Simulation summary

* ordered Sr0.5Ca0.5SnO3 [Imm2, No. 44]: revPBE theoretical minimum direct band gap 2.526 eV